When the jump of one host Pt atom into a neighboring Pt vacancy in Pt2Al3 (space group P-3m1) (4.21 Å jump with fractional vector 1, 1, 0) is calculated with DFT-r2SCAN (remark: not checked against measurements; the jump passes through an intermediate minimum), the forward hop barrier is 3.01 eV.